{"formula": "carborundum", "sg": "Pa-3", "xc": "mBJ", "theoretical excess of the least direct gap over the band gap in mBJ [eV]": 0.00}
{"formula": "Ga4As2O9", "sg": "Pbam", "xc": "mBJ", "theoretical excess of the least direct gap over the band gap in mBJ [eV]": 0.00}
{"formula": "gallium aluminum oxide (Ga4Al2O9)", "sg": "C2/m", "xc": "mBJ", "theoretical excess of the least direct gap over the band gap in mBJ [eV]": 0.15}
{"formula": "NaSr3SiS3", "sg": "Pban", "xc": "mBJ", "theoretical excess of the least direct gap over the band gap in mBJ [eV]": 0.34}